First-principles data

* CuScSi (Pnma, orthorhombic): DFT (r2SCAN) net magnetic moment μ 0.00 μ_B/atom
* FeMgLa2O6 (P21/c, monoclinic): r²SCAN+U net magnetic moment μ 0.00 μ_B/atom